Ba5In2Sb6 (Pbam): calculated and measured properties

Density
- calculated, r²SCAN+rVV10: 5.53 g/cm³
- calculated, r²SCAN: 5.42 g/cm³
- experiment: 5.59 g/cm³ (orthorhombic, calculated from lattice parameters)